According to PET-OMat-S (machine-learned potential), Sr2MnO3 (C2/c) (+1% biaxial strain in the (001) plane) (remark: not the ground state) has an energy relative to the unstrained cell of 1.159 meV/atom and a mean in-plane stress, positive in tension of 1.132 GPa.

At the PET-MAD-S 1.6 (machine-learned potential) level, Tl2GeSe3 (P-1) (-1.5% biaxial strain in the (001) plane) shows an energy relative to the unstrained cell of 1.477 meV/atom and a mean in-plane stress, positive in tension of -0.502 GPa.

According to MACE-MPA-0 (machine-learned potential), Co5Al7 (Amm2) (+4.5% [100]/[010] shear strain) has an energy relative to the unstrained cell of 7.714 meV/atom and a shear stress of 4.295 GPa.

At the r2SCAN+D3(BJ) level, WMoSSe2Te (P3m1) (-2% biaxial strain parallel to (0001)) shows an energy relative to the unstrained cell of 12.83 meV/atom and a mean in-plane stress, positive in tension of -4.970 GPa.

According to MACE-MPA-0 (machine-learned potential), Ta3Nb4Co6 (R-3m) (+1.5% (0001) biaxial strain, out-of-plane dimension fixed) has an energy relative to the unstrained cell of 10.39 meV/atom and a mean in-plane stress, positive in tension of 7.420 GPa.

At the HSE06 level, Ti2Fe2Ir2SnAl (P-4m2) (-3% uniaxial strain along [110]) (remark: doubtful) shows an energy relative to the unstrained cell of 12.30 meV/atom.

According to MACE-MPA-0 (machine-learned potential), CdSr2RhO5 (Immm) (-2.25% biaxial strain parallel to (001)) has an energy relative to the unstrained cell of 9.559 meV/atom and a mean in-plane stress, positive in tension of -4.950 GPa.

At the SevenNet-l3i5 (machine-learned potential) level, Ti2FeCo2 (Immm) (+2% uniaxial strain along [001]) shows an energy relative to the unstrained cell of 2.663 meV/atom and a uniaxial stress, positive in tension of 3.144 GPa.

According to r2SCAN+SOC, Ni2GeS4 (Fd-3m) (+3% biaxial strain parallel to (001)) (remark: doubtful) has an energy relative to the unstrained cell of 5.745 meV/atom.

According to PET-OMAD-S (machine-learned potential), GeSi13 (Cm) (uniaxially strained by -0.8% along [010]) has an energy relative to the unstrained cell of 0.590 meV/atom and a uniaxial stress, positive in tension of -1.123 GPa.

According to MACE-MPA-0 (machine-learned potential), Co4NiVS8 (R3m) (+2% biaxial strain parallel to (0001)) has an energy relative to the unstrained cell of 6.608 meV/atom and a mean in-plane stress, positive in tension of 3.519 GPa.

According to PBEsol, In2TeSe (Fmmm) (-2.25% biaxial strain parallel to (010)) has an energy relative to the unstrained cell of 6.730 meV/atom and a mean in-plane stress, positive in tension of -1.621 GPa.